Q: What does PET-OMat-S (machine-learned potential) give for a neutral vacancy on the Si sublattice (VSi) (site 5 of 7) in GeSi11 in Pmm2 (Ge-rich limit, 24-atom supercell)?
A: The formation energy is 3.29 eV.

Q: What does r2SCAN give for a neutral Co-on-Mo antisite in TaMoCo4 in F-43m (24-atom cell, from the pure elements) (remark: doubtful: it includes the strain energy of another functional's geometry)?
A: The formation energy is -2.56 eV.

Task: estimate the PBE+D3(BJ) result for a neutral vacancy on the Ge sublattice (VGe) in GeSi2C2Sn in P3m1 (pure-element reservoirs, 24-atom supercell) (remark: doubtful: it includes the strain energy of another functional's geometry).
Answer: formation energy 0.56 eV

Q: What does MACE-MPA-0 (machine-learned potential) give for a neutral Ag vacancy (site 1 of 4) in Ag2BiO3 in Pc (24-atom cell, from the pure elements) (remark: doubtful)?
A: The formation energy is 0.63 eV.

Task: estimate the vdW-DF-C09 result for a neutral vacancy on the Au sublattice (VAu) (site 1 of 3) in Al4Au4TaBa in P4mm (pure-element reservoirs, 30-atom supercell) (remark: doubtful: it includes the strain energy of another functional's geometry).
Answer: formation energy -0.50 eV

Task: estimate the PBEsol result for a neutral Rb vacancy in RbYS2 in R-3m (28-atom cell, from the pure elements) (remark: doubtful: it includes the strain energy of another functional's geometry).
Answer: formation energy 3.22 eV

Q: What does r2SCAN give for a neutral Mg-on-Cd antisite (site 3 of 4) in MgCd4Se5 in Cm (30-atom cell, from the pure elements) (remark: doubtful: it includes the strain energy of another functional's geometry)?
A: The formation energy is -1.38 eV.

Task: estimate the LDA result for a neutral Ge-on-Si antisite (site 1 of 2) in SnSi2Ge3 in P3m1 (24-atom cell, from the pure elements) (remark: doubtful: it includes the strain energy of another functional's geometry).
Answer: formation energy -0.10 eV

Q: What does SevenNet-l3i5 (machine-learned potential) give for a neutral N interstitial (N_{i}) in rocksalt HfN (Hf-rich limit, 32-atom supercell)?
A: The formation energy is 5.85 eV.

Task: estimate the LDA result for a neutral vacancy (VAl) (site 2 of 2) in dhcp Al (pure-element reservoirs, 48-atom supercell) (remark: doubtful: it includes the strain energy of another functional's geometry).
Answer: formation energy 0.72 eV

Q: What does PBE+rVV10L give for a neutral vacancy on the Sc sublattice (VSc) in InScN2 in R-3m (pure-element reservoirs, 28-atom supercell) (remark: doubtful: it includes the strain energy of another functional's geometry)?
A: The formation energy is 8.76 eV.

Task: estimate the AM05 result for a neutral Li interstitial in beta-Si3N4 in P63/m (42-atom cell, N-rich) (remark: doubtful: it includes the strain energy of another functional's geometry).
Answer: formation energy 2.16 eV